[DFT (PBEsol)] GeSiO4 in I41md, -0.5% biaxial strain in the (001) plane: lattice strain Δd/d_0 of the (001) planes = 0.292 %
[DFT (r2SCAN)] TiWO4 in I-4m2, -0.75% biaxial strain in the (001) plane: lattice strain Δd/d_0 of the (001) planes = 0.319 %
[DFT (PBEsol)] LiNaO in P4/nmm, -2.4% biaxial strain in the (001) plane: lattice strain Δd/d_0 of the (001) planes = 1.840 %
[DFT (PBE)] K2PdF4 (potassium tetrafluoropalladate(II)) in I4/mmm, -3% biaxial strain in the (001) plane: lattice strain Δd/d_0 of the (001) planes = 2.630 %
[DFT (PBE)] HfTiO4 in I-4m2, +1.5% biaxial strain in the (001) plane: lattice strain Δd/d_0 of the (001) planes = -1.853 %
[DFT (r2SCAN)] Sr2TiNbO6 in P4/mmm, +3% biaxial strain in the (001) plane: lattice strain Δd/d_0 of the (001) planes = -1.477 %
[DFT (PBE)] PdNi9Al2 in P4/mmm, -2% biaxial strain in the (001) plane: lattice strain Δd/d_0 of the (001) planes = 2.473 %
[DFT (PBE)] ordered Hf0.25Zr0.75O2 in P-4m2, -1.5% biaxial strain in the (001) plane: lattice strain Δd/d_0 of the (001) planes = 0.699 %
[DFT (PBE)] Ba2InNbO6 (barium indium niobate) in P4/mmm, +1% biaxial strain in the (001) plane: lattice strain Δd/d_0 of the (001) planes = -0.722 %
[DFT (PBEsol)] Co4FePt3 in I4/mmm, +1% biaxial strain in the (001) plane: lattice strain Δd/d_0 of the (001) planes = -1.207 %
[DFT (PBEsol)] Cs2PbSnI6 in P4/m, -3% biaxial strain in the (001) plane: lattice strain Δd/d_0 of the (001) planes = 1.466 %
[DFT (PBE)] Mn3S2Se in I-4m2, -3.6% biaxial strain in the (001) plane (remark: not the ground state): lattice strain Δd/d_0 of the (001) planes = 4.809 %